Calculated properties

4H-SiC [P63mc], Be on Si's site, 4H polytype, hexagonal (h) Si site, charge -2, no free-carrier scattering, 1e20 defects/cm³, averaged over directions
functional: PBEsol (partly with r2SCAN force constants) + T-matrix and Boltzmann transport
remark: the same calculation in r2SCAN missed its lab check on dopants that give free carriers; the defect's scattering is probably a little low; the change in the bonds probably reaches beyond the atoms calculated
lattice thermal conductivity at room temperature with defect scattering from force-constant changes only: 320 W/(m K)